With r2SCAN + one-dimensional multiphonon theory with HSE06 coupling, we obtain for a P-on-Ga antisite (P_Ga) in zinc-blende GaP [No. 216] (net spin 0 μB at charge +2 and 1 μB at charge +1) (remark: such values missed their lab check badly, and real capture can be far faster) a direct multiphonon hole capture cross-section at 300 K, charge state +1 of 2.4e-17 cm².
Calculations on the reaction SnH3* + H* → SnH2* + H2(g) (elimination from an adsorbed fragment; the group's H leaves with the other site's H) at two bonded surface atoms (Ge-SnH3 and Ge-H) on otherwise H-passivated Si(110) surface (1.25 nm² cell) with HSE06-D3(BJ)//r2SCAN+rVV10 (remark: its k-points omit Γ, so the gap may be too wide) yield a theoretical gap between the highest occupied and lowest unoccupied levels of the unreacted thin slab (surface states included) of 2.48 eV, a pre-reaction HOMO level of the slab relative to E_vac of -5.57 eV, a lowest unoccupied energy level of the starting slab with respect to vacuum of -3.09 eV and a theoretical gap between the highest occupied and lowest unoccupied levels of the thin slab at the transition state (surface states included) of 1.85 eV.
With r2SCAN, we obtain for O-vacancy-assisted migration of O-site N in B1 MgO (path: the lowest for long-range travel, charge -1) (remark: a rival form or path lies close; a doubtful electronic state; not checked against measurements) an activation energy for migration under hydrostatic strain, volume change -1.5% of 5.374 eV, an activation energy for migration under hydrostatic strain, volume change +1.5% of 5.091 eV, a migration energy at -2% biaxial strain in the (001) plane for the most favorable orientation of 5.349 eV, a migration energy at +2% biaxial strain in the (001) plane for the most favorable orientation of 4.773 eV, a migration energy at -1% strain under uniaxial stress along [110], most favorable orientation of 5.253 eV and a migration energy at +1% strain under uniaxial stress along [110], most favorable orientation of 5.027 eV.
Calculations on Fd-3m diamond doped to a level of 5.5×10²¹/cm³ by replacing 3.12% of its C with B (periodic array of neutral dopants, at the undoped r2SCAN lattice, no spin-orbit coupling) with HSE06 on r2SCAN geometries (remark: not checked against measurements) yield a ΔE_VBM (doped minus undoped, host cores aligned) of 0.578 eV, a valence-band-edge spectral weight after doping of 94 %, a B contribution to the valence band maximum of 6.2 %, a ΔE_CBM (doped minus undoped, host cores aligned) of 0.267 eV, a band-unfolding weight of the CBM state of 98 % and a boron character of the conduction band edge of 2.4 %.
With r2SCAN, we obtain for a Zn atom (bonded to 4 O and 1 H; to 4 O without the defect; 1.74 Å from the defect) at an O vacancy holding one H (charge -1; as H on metal; the missing O was bonded to 2 In and 1 Zn; nearest metals In at 1.4 Å, In at 2.0 Å, Zn at 3.1 Å, Zn at 3.2 Å and In at 3.7 Å) in amorphous indium zinc oxide with an atomic In:Zn ratio of 2:1 (remark: not checked against measurements; a learned potential made the glass; metals trap two of the electrons, and in HSE06 such forms are almost never as stable as charge +1; includes a lasting rearrangement of the glass; without the cell's charged background, about 0.2 eV higher per unit of positive charge; with the core hole its sign may differ) an initial-state zinc 1s core-electron binding energy minus its mean value in the film without defects of 0.37 eV and an initial-state Zn 1s core-level binding energy shift relative to the same atom in the defect-free structure of 0.26 eV.
With PBEsol ΔSCF on HSE06 geometries, we obtain for an O atom (bonded to 1 Si at 1.60 Å and 1 Hf at 1.93 Å with an angle of 130°; 2.8 Å from the defect's centre; 2.4 Å into the amorphous SiO2 from the SiO2/HfO2 interface nearest the channel's lower face) at interstitial H (charge -1; 2.0 Å into the amorphous SiO2 from the Si0.75Ge0.25/SiO2 interface at the channel's lower face) in a stack of HfO₂/SiO₂ gate stack on Si₀.₇₅Ge₀.₂₅(001) biaxially strained to Si (remark: atoms' shifts narrowly missed their lab check; one small model of the interface; the alloy is an ordered stand-in; atoms move off their sites) an O 1s binding energy shift with respect to the average peak position within the amorphous SiO₂ on top of the channel without the defect of -1.76 eV, an initial-state part of the O 1s CLS referenced to the defect-free amorphous SiO₂ mean line on the channel's upper face of -1.23 eV and a final-state (screening) part of the O 1s shift relative to the mean line inside the amorphous SiO₂ on the channel's upper face without the defect of -0.53 eV.
With LAK on r2SCAN geometries, we obtain for an O atom (bonded to 3 In and 1 Zn at 2.00 to 2.31 Å) in amorphous indium zinc oxide with an atomic In:Zn ratio of 1:1 (defect-free, quenched sample 7) (remark: such values missed their lab check; a learned potential made the glass) a C_Q (e²qQ/h) of ¹⁷O of 2.75 MHz.
With harmonic transition-state theory on optB88-vdW//rev-vdW-DF2, we obtain for the Ni(CO)₄* → Ni(CO)₃* + CO* step on Si-terminated NiSi₂(111) already holding 5.2 CH₃* per nm² (1.15 nm² cell) (remark: the same calculation in rev-vdW-DF2 missed its lab check on clean surfaces' barriers; may be too fast, as any rise to the separated fragments isn't counted) a log10 of the forward rate constant in s⁻¹ at 200 °C of 4.0, a log10 of the forward rate constant in s⁻¹ at 300 °C of 5.2 and a log10 of the forward rate constant in s⁻¹ at 400 °C of 6.0.